Formula	Space group	Method	Density of states within about 0.2 eV of the Fermi level [states/eV per atom]
BaY2O2	I4/mmm, #139	LAK	0.446